DFT results

SCAN gives CdYSn2 (space group P4/mmm) a D(E) averaged from about 0.2 eV below to about 0.2 eV above E_F of 0.391 states/eV per atom and an average Fermi velocity of 8.117 10⁵ m/s.
MS-B86bl predicts that TaV3P2 (space group I4mm) has a D(E) averaged from about 0.2 eV below to about 0.2 eV above E_F of 0.682 states/eV per atom.
r2SCAN meta-GGA gives TiFe (space group Cmmm) (on the lattice of MnFe) (remark: doubtful: it relaxed to a cell whose proportions differ from the given one's by over 8%) a D(E) averaged from about 0.2 eV below to about 0.2 eV above E_F of 0.836 states/eV per atom, a spin polarisation of the electronic states near the Fermi level of -33.96 % and a largest on-site spin moment of 2.157 μ_B.
r2SCAN meta-GGA predicts that HgSn2ZnTe4 (space group C2/m) has a D(E) averaged from about 0.2 eV below to about 0.2 eV above E_F of 0.385 states/eV per atom.